amorphous indium gallium zinc oxide (In:Ga:Zn = 1:3:2 in atomic ratio) with interstitial hydrogen, E_F = E_CBM, μ = ½E(H₂) / HSE06 (relaxed in HSE06) (remark: a learned potential made the glass; the activation energy is too high, to judge by measurements) / standard deviation across samples of the minimum formation energy plus long-range diffusion barrier, charge +1 0.05 eV
interstitial H in amorphous In-Zn oxide (In:Zn = 1:2), Fermi level at the conduction band minimum, against ½H2 / HSE06 (relaxed in HSE06) (remark: a learned potential made the glass; the activation energy is too high, to judge by measurements) / standard deviation across samples of the minimum formation energy plus long-range diffusion barrier, charge +1 0.12 eV